First-principles data

Crystal	Symmetry	System	Functional	DOS within ~0.4 eV of EF [states/eV per atom]
TaNbW2C4	P3m1	Bi substituting for Nb, 1 in 4	AM05	0.362
NbTaSi2	Pmm2	Ga substituting for Si (next to 2 Nb, 6 Si and 4 Ta), 12.5% Ga	rev-vdW-DF2	0.446